* TiMnGaC (P63mc, No. 186), Ga_i⁰, 32-atom cell: LDA (remark: doubtful) net magnetic moment of the simulation cell (spin only) 8.484 μ_B
* V2OF4 (P-1, No. 2), Sn_V, 1 in 8: PBEsol (remark: doubtful: it relaxed to a cell whose proportions differ from the given one's by over 8%) net magnetic moment of the simulation cell (spin only) 13 μ_B, largest single-site spin moment (m_max) 1.704 μ_B
* ZnO2 (Pa-3), In substituting for Zn, 1 in 16: LDA net magnetic moment of the simulation cell (spin only) 1 μ_B, largest single-site spin moment (m_max) 0.334 μ_B
* YLuO3 (R3c), neutral Lu vacancy, 30-atom cell: r2SCAN+rVV10 net magnetic moment of the simulation cell (spin only) 3 μ_B, largest single-site spin moment (m_max) 0.708 μ_B
* iron(IV) chloride (Cmmm, No. 65), Va_Fe⁰, 40-atom cell: SCAN+rVV10 net magnetic moment of the simulation cell (spin only) 6.001 μ_B, largest single-site spin moment (m_max) 3.283 μ_B
* chalcopyrite AgInS2 (I-42d), Mo substituting for In, 1 in 8: M11 net magnetic moment of the simulation cell (spin only) 1 μ_B, largest single-site spin moment (m_max) 0.828 μ_B
* ordered Ba0.8Sr0.2Te (R-3m, No. 166), As_Te (site 2 of 3), 1 in 20: mBEEF net magnetic moment of the simulation cell (spin only) 1 μ_B, largest single-site spin moment (m_max) 0.336 μ_B
* Hf3Si3N8 (C2, No. 5), In_Si (site 2 of 2), 1 in 6: LAK net magnetic moment of the simulation cell (spin only) 1 μ_B, largest single-site spin moment (m_max) 0.189 μ_B